DFT results

GGA-PBEsol run on Lu2TaBiO8 (C2, No. 5) finished: hole effective mass (harmonic mean over directions) = 2.106 m0, polycrystalline shear modulus in the Voigt-Reuss-Hill approximation = 52.88 GPa, Young's modulus (Voigt–Reuss–Hill average) = 141.7 GPa, Poisson's ratio (Hill) = 0.340, longitudinal wave speed c_L in a polycrystal = 4.695 km s⁻¹
GGA-PBEsol run on Ti2MoB2 (P4/mbm, No. 127) finished: bulk modulus B_0 = 233 GPa
r²SCAN run on CaCo2Ge2 (I4/mmm, No. 139), cell parameters taken from BaCo2Ge2 finished: N(E) within ~0.2 eV of E_F = 0.352 states/eV per atom
r²SCAN run on NiAu7 (Fm-3m, No. 225) finished: atomic volume = 16.7 Å³ per atom
GFN1-xTB (tight binding) run on ordered InP0.2As0.8 (I-4m2, No. 119), +1.2% equibiaxial strain in (001) finished: atomic volume = 28.0 Å³ per atom
HSE run on Fr2AgAsCl6 (Fm-3m, No. 225), +2.4% biaxial strain in (001), no Poisson relaxation finished: theoretical E_g = 2.20 eV
r²SCAN run on AgTlSSe (I212121, No. 24) (remark: without LO-TO splitting) finished: highest Γ-point phonon frequency = 259 cm^-1
DFT-LDA run on AsP (P-3m1, No. 164), under 6 GPa finished: atomic volume = 17.8 Å³ per atom
r²SCAN run on Hf2V3Pt (R-3m, No. 166), +0.75% uniaxial strain parallel to [0001] finished: N(E) within ~0.2 eV of E_F = 0.765 states/eV per atom, strain energy per atom = 0.576 meV atom⁻¹, uniaxial normal stress (compression negative) = 1.748 GPa
GGA-PBEsol run on Cu2ScAlSe4 (I-42m, No. 121), +1.5% equibiaxial strain in (001) finished: lowest ω_opt(Γ) (< 0 if imaginary) = 47.09 cm^-1
MACE-MPA-0 (machine-learned potential) run on Pb2GeSiTe8 (C2/m) (remark: without LO-TO splitting) finished: highest Γ-point phonon frequency = 182 cm^-1
r²SCAN+D3(BJ) run on cubic trisilicon tetranitride, sheared by +5.4% between the [001] and [110] axes finished: lowest ω_opt(Γ) (< 0 if imaginary) = 313.4 cm^-1, direction-averaged optical dielectric constant = 4.902, direction-averaged n(0) = 2.214; vs experiment: unstrained Si3N4 (amorphous): electronic permittivity 3.8, refractive index 2 (at 1060 nm, 298 K)
HSE run on Ta5Ru (C2/m, No. 12) finished: atomic volume = 17.1 Å³ per atom
rSCAN run on CsKLi2Se2 (P4mm) finished: theoretical E_g (direct) = 2.767 eV
MS1 run on MgGe2 (R-3m, No. 166) finished: enthalpy of formation = -0.02 eV atom⁻¹
r²SCAN run on Ca3GeO (Imma, No. 74), +0.75% equibiaxial strain in (001) (remark: without LO-TO splitting) finished: highest Γ-point phonon frequency = 385 cm^-1
r²SCAN0 run on BaIn2S2Se2 (Cccm, No. 66) finished: theoretical E_g = 4.00 eV
HSE run on Sb3AlN3As (Pm) finished: enthalpy of formation = 0.12 eV atom⁻¹
DFT-LDA run on gamma-tungstia, under 5 GPa finished: theoretical E_g (direct) = 2.010 eV; vs experiment: WO3 (P21/c) at ambient pressure: smallest direct gap 3.5 eV (direct optical gap, photoelectrochemical)
r²SCAN run on chalcopyrite BeGeAs2 finished: theoretical E_g (direct) = 1.379 eV
GGA-PBEsol run on zinc-blende InP (F-43m), -1% biaxial strain in the (110) plane finished: lowest ω_opt(Γ) (< 0 if imaginary) = 299.2 cm^-1
GGA-PBEsol run on LiCuS (P63/mmc, No. 194) finished: enthalpy of formation = -0.73 eV atom⁻¹
AM05 run on SrCaAlNbO6 (F-43m) finished: direction-averaged optical dielectric constant = 4.636, direction-averaged n(0) = 2.153, linear birefringence (e-ray index minus o-ray index) = 0.000
HSE06+D3 run on In2TeSe (Cm), +3% uniaxial strain along [010], other dimensions held finished: theoretical E_g = 1.02 eV